Calculations on vacancy-mediated Rh diffusion in TiRu (Pm3̄m, cubic) (from substitutional Rh on the Ti sublattice plus an Ti vacancy, the most stable pair having Rh on an Ru site) with r2SCAN meta-GGA (remark: not checked against measurements; an upper bound; activation energies built on it missed their lab check) yield a migration barrier in all three dimensions of 2.59 eV and a highest transition-state energy among the impurity hops, referenced to the ground-state impurity–vacancy complex of 1.21 eV.
Calculations on vacancy-mediated Y diffusion in zirconium diboride (ZrB₂) (P6/mmm, hexagonal) (on the Zr sublattice, in a pair with one Zr vacancy) with r2SCAN meta-GGA (remark: not checked against measurements; activation energies built on it missed their lab check) yield a migration energy in the (001) plane of 5.96 eV, an upper bound on the migration barrier for three-dimensional diffusion of 8.80 eV and a highest transition-state energy among the impurity hops, referenced to the ground-state impurity–vacancy complex of 4.76 eV.
With GGA-PBEsol, we obtain for diffusion of the pair of substitutional Al and a vacancy on Co sites in bulk fluorite CoSi2 (remark: not checked against measurements; the defect's lowest form includes an antisite, and might come apart; a path might leave an antisite behind; may depend on the cell's width) an activation barrier for migration of 2.60 eV.
With r2SCAN meta-GGA, we obtain for vacancy-mediated Os diffusion in tantalum monocarbide (TaC) (Fm3̄m, cubic) (on the C sublattice, in a pair with one C vacancy) (remark: not checked against measurements; activation energies built on it missed their lab check) a migration barrier in all three dimensions of 2.69 eV and a highest transition-state energy among the impurity hops, referenced to the ground-state impurity–vacancy complex of 1.31 eV.